{"formula": "ZnInAsS", "sg": "#160", "xc": "HSE06", "lattice parameter a [Å]": 4.125, "lattice parameter c [Å]": 19.95, "crystallographic density Dx [g/cm3]": 4.864, "average nearest-neighbor distance ⟨dNN⟩ [Å]": 2.479, "average distance from S to its 4 nearest neighbors [Å]": 2.504}
{"formula": "Ca2In2S5", "case": "sheet", "xc": "HSE12", "remark": "doubtful: the run may have ended in a false, metastable or unconverged electronic or spin state", "E_vac − E_VBM [eV]": 6.4}